DFT results

Calculations on Zr7Nb2N9 [Fm-3m] with r2SCAN yield a shear modulus μ of 133 GPa and an elastic modulus of 343 GPa.